{"formula": "NiPdY2", "sg": "P21/m", "xc": "r2SCAN", "absorption of a small sphere in water (400 to 700 nm) [μm²/μm³]": 19, "absorption of a small sphere in water (700 to 1350 nm) [μm²/μm³]": 5.9}
{"formula": "Al4Pd2ScY", "sg": "Amm2", "xc": "r2SCAN", "absorption of a small sphere in water (400 to 700 nm) [μm²/μm³]": 19, "absorption of a small sphere in water (700 to 1350 nm) [μm²/μm³]": 5.3}
{"formula": "Mg2TiTaN4", "sg": "P2/m", "xc": "r2SCAN", "absorption of a small sphere in water (400 to 700 nm) [μm²/μm³]": 4.4, "absorption of a small sphere in water (700 to 1350 nm) [μm²/μm³]": 18}
{"formula": "Al2Nb3", "sg": "P4/mbm", "xc": "r2SCAN", "absorption of a small sphere in water (400 to 700 nm) [μm²/μm³]": 12, "absorption of a small sphere in water (700 to 1350 nm) [μm²/μm³]": 5.3}